Computed values

At the r2SCAN meta-GGA level, tetragonal Zn5Rh3 (I4/mmm) shows a R at λ = 450 nm of 50 %, a R at λ = 550 nm of 56 %, a R at λ = 633 nm of 59 % and a R at λ = 650 nm of 60 %.
According to r2SCAN meta-GGA, trigonal Au2YLaSi2 (P-3m1) has a closest Au–Si contact distance of 2.50 angstrom, a closest Y–Au contact distance of 3.11 angstrom and a closest La–Si contact distance of 3.26 angstrom.
At the r2SCAN meta-GGA level, orthorhombic Pt4Ca3Si4 (Immm) shows a hyperbolic bandwidth of 0.00 eV and an average interband contribution to Im(ε) in the 800–2500 nm range of 35.
At the r²SCAN+U shifted to the HSE06 gap level, rhombohedral TiNiCa3O6 (R-3c) shows a RI at 589 nm (polarization ⊥ c) of 2.03 and a refractive index along the c axis at 589 nm of 2.12.
At the r²SCAN+rVV10 level, tetragonal SnCaK2S4 (I-42m) shows a ΔE_hull of 40 meV/atom, an E_coh of 3.89 eV per atom, a calculated density of 2.96 g/cm3 and a SOC-corrected formation energy of -1.406 eV per atom.
According to r2SCAN meta-GGA, orthorhombic Fe10W2Y (Immm) has a local magnetic moment on Y of -0.30 μB and a local magnetic moment on W of -0.38 μB.
According to r²SCAN+rVV10, triclinic PdTeBrCl (P-1) has a ΔE_hull of 4 meV/atom, an E_coh of 2.98 eV per atom, a calculated density of 5.69 g/cm3 and a SOC-corrected formation energy of -0.535 eV per atom.
According to r2SCAN meta-GGA, Pd5Ag2 (R-3m) has a mean Bader atomic volume of palladium of 15.8 Å^3 and a mean Bader atomic volume of silver of 15.3 Å^3.
According to r2SCAN meta-GGA, GaSb2O6 (P42/mnm) has an ε_1 at 633 nm of 1.9 and an ε″(633 nm) of 0.53.
According to r2SCAN meta-GGA, tetragonal CuCeOSe (P4/nmm) has a density of states effective mass for electrons of 1.1 m₀, an electron effective density of states (Nc) at room temperature of 2.8e+19 per cm³, an energy offset of the next same-spin conduction band of 0.11 eV, an energy of the opposite-spin conduction band minimum above the CBM of 0.45 eV, a hole effective mass of 12 m₀ and an effective hole mass for density of states calculations of 8.0 m₀.
According to r2SCAN meta-GGA, Tb2MgGe2 (P4/mbm) has an intraband plasma frequency of 2.63 eV, a root-mean-square Fermi velocity of 4.83 ×10⁵ m/s, a ρ·λ of 35.7 ×10⁻¹⁶ Ω m², a plasma frequency along the direction where it is lowest of 2.29 eV, a largest principal value of ω_p of 3.20 eV and a figure of merit ρλ along the optimal transport axis of 23.9 ×10⁻¹⁶ Ω m².
According to r²SCAN+rVV10, SrHfSb2 (R-3m) has an interband ε_2 at 3 eV of 10 and an interband ε_2 at 5 eV of 8.7.
According to r²SCAN+rVV10, tetragonal PtKPS4 (I4/mcm) has a ΔH_f of -0.71 eV per atom.
According to r2SCAN meta-GGA, LaErS3 (Pnma) has an electron effective mass m_e* along the b direction of 0.39 m₀, an effective electron mass in the a direction of 0.54 m₀ and a m_e*[001] of 0.54 m₀.
At the r2SCAN meta-GGA level, HfRu2IrB (P4/mmm) shows a mean Bader atomic volume of hafnium of 12.4 Å^3, a mean Bader atomic volume of ruthenium of 16.0 Å^3, a mean Bader atomic volume of iridium of 18.5 Å^3 and a mean Bader atomic volume of boron of 5.8 Å^3.
At the r²SCAN+rVV10 level, triclinic C14H14N4O6 (P-1) shows an occupation n_2p per C atom of 2.7, an occupied C 2p band center relative to the valence band maximum of -5.36 eV, an occupation n_1s per H atom of 0.7, an occupied H 1s band center relative to the valence band maximum of -5.59 eV, an occupation n_2p per O atom of 4.4 and an occupied O 2p band center relative to the valence band maximum of -3.83 eV.
According to HSE06 hybrid DFT, Cu2HfTeSe2 (C2/m) has a calculated band gap E_g of 0.75 eV.
At the r²SCAN+rVV10 level, triclinic C12H8BrF3N2O3 (P-1) shows a ΔE_hull of 308 meV/atom, an E_coh of 5.02 eV per atom and a calculated density of 2.03 g/cm3.
At the r²SCAN shifted to the HSE06 gap + SOC level, K3PoF (Pm-3m) shows an optical absorption coefficient for vertical transitions at a wavelength of 589 nm of 0.00 per μm and a limiting efficiency of a 0.5-micrometre-thick solar cell based on the direct absorption spectrum of 18.4 %.
According to r2SCAN meta-GGA, orthorhombic NiCoFeTi (Pmmm) has an average Bader charge of Ti of 1.37 e, an average Bader charge of Fe of -0.10 e, an average Bader charge of Co of -0.53 e and an average Bader charge of Ni of -0.74 e.
At the r²SCAN+rVV10 level, monoclinic ThRb2Cl8 (C2/m) shows a magnitude of C_Q(Th) of 1198 MHz and a frequency of the uppermost Th NQR line of 335 MHz.
At the r2SCAN meta-GGA level, orthorhombic Au3MgBa4 (Pmm2) shows a 400–700 nm absorption cross section per volume of a sphere in water in the small-particle limit of 43 μm²/μm³ and a 700–1350 nm absorption cross section per volume of a sphere in water in the small-particle limit of 7.2 μm²/μm³.
At the r2SCAN meta-GGA level, orthorhombic SnIn3Y2 (Pmm2) shows an occupation n_5s per Sn atom of 1.3, a normalized first moment of the occupied Sn 5s projected density of states about E_F of -7.99 eV, an occupation n_5p per Sn atom of 2.7 and a normalized first moment of the occupied Sn 5p projected density of states about E_F of -3.38 eV.
According to r2SCAN meta-GGA, cubic PbIrNaH6 (F-43m) has a closest Ir–H contact distance of 1.67 angstrom, a closest Na–H contact distance of 2.63 angstrom and a closest Pb–H contact distance of 2.63 angstrom.
According to r2SCAN meta-GGA, cubic ZnRhRuMn (F-43m) has an interband ε_2 at 0.5 eV of 78, an interband ε_2 at 0.75 eV of 88, an interband ε_2 at 1 eV of 72, an interband ε_2 at 1.25 eV of 53, an interband ε_2 at 1.5 eV of 36 and an interband ε_2 at 2 eV of 25.
At the r2SCAN meta-GGA level, SrAlIO6 (P-31c) shows an ab-plane effective electron mass of 0.59 m₀ and a m_e*[001] of 1.1 m₀.
According to r2SCAN meta-GGA, tetragonal FeMg3La4 (P4/mmm) has a cell volume per atom of 29.8 Å^3/atom.
At the r²SCAN+rVV10 level, monoclinic PuTl2GeTe4 (P2/m) shows a calculated E_gap with SO coupling of 0.18 eV.
At the r2SCAN meta-GGA level, monoclinic TaLaN3 (Cm) shows a bulk modulus of 133 GPa.
At the r2SCAN meta-GGA level, orthorhombic NpNa2CsO5 (Immm) shows an EFG tensor eigenvalue V_zz for Cs of 14.1 ×10²¹ V/m², a η of the EFG at Cs of 0.58, a magnitude of C_Q(Cs) of 1.17 MHz, a frequency of the uppermost Cs NQR line of 0.242 MHz, an EFG tensor eigenvalue V_zz for Na of 1.31 ×10²¹ V/m² and a η of the EFG at Na of 0.41.
At the r2SCAN meta-GGA level, tetragonal InNiCu2S4 (I-42m) shows a ρλ along the worst axis of 99.7 ×10⁻¹⁶ Ω m².
According to r2SCAN meta-GGA, monoclinic Li3ZnCO7P (P21) has a hole effective mass along b of 0.87 m₀, a hole band mass in a direction inclined at 2° to [100] of 6.6 m₀ and a hole mass 2° off the ab-plane normal of 12 m₀.